Simulation summary

formula, system, theory, remark, result
m-ZrO2(010) with TiN(001) top and bottom electrodes and 5.5 additional O atoms per nm², "Ti on Zr's site (3.0 Å into the monoclinic ZrO2(010) from the electrode's outer plane; nearest its centre are Ti at 0.0 Å, O at 1.9 Å and O at 1.9 Å) in a stack", PBEsol on r2SCAN geometries, atoms' shifts narrowly missed their lab check; one small model of the interface, "defect-induced Zr 3d BE shift in the initial-state approximation (one atom, 3.1 Å from the defect center) 0.01 eV; defect-induced Zr 3d BE shift in the initial-state approximation (one atom, 3.3 Å from the defect center) -0.04 eV; defect-induced Zr 3d BE shift in the initial-state approximation (one atom, 3.4 Å from the defect center) 0.14 eV; defect-induced N 1s BE shift in the initial-state approximation (one atom, 3.5 Å from the defect center) -0.15 eV; defect-induced O 1s BE shift in the initial-state approximation (one atom, 3.5 Å from the defect center) 0.02 eV; defect-induced O 1s BE shift in the initial-state approximation (one atom, 3.6 Å from the defect center) 0.03 eV"
orthorhombic Hf0.5Zr0.5O2(100) on amorphous SiO2, "O vacancy (charge +2; 0.4 Å into the orthorhombic Hf0.5Zr0.5O2 from the interface; nearest its centre are O at 1.6 Å, Hf at 2.2 Å and Zr at 2.3 Å) in a stack", PBEsol on HSE06 geometries, atoms' shifts narrowly missed their lab check; one small model of the interface; the alloy is an ordered stand-in; atoms move off their sites, "defect-induced Zr 3d BE shift in the initial-state approximation (one atom, 3.5 Å from the defect center) 0.51 eV; initial-state ΔBE(O 1s) due to the defect (single atom, lower ΔBE of 2 site types 3.6 Å from defect center) 0.37 eV; mean initial-state O 1s core-electron binding energy shift (ΔCEBE) induced by the defect on 2 atoms lying 3.6 Å from its centre, the higher in value of 2 classes at that radius 0.47 eV"